When the transition state of the gas-phase protolysis Ru(C2H5)Cp(CO)2 + CH3SH → Ru(C2H5)(CH3S)(CO)2 + CpH (singlet PES) is calculated with ωB97X-D3(BJ), the distance between the Ru and C atoms of the bond being broken is 2.43 Å, the MBO(Ru–C) for the breaking bond is 0.62, the distance between the H and S atoms of the bond being broken is 1.62 Å, the MBO(H–S) for the breaking bond is 0.48, the Ru···S separation in the nascent bond is 2.38 Å and the Mayer's bond order for the nascent ruthenium-sulfur bond is 0.71.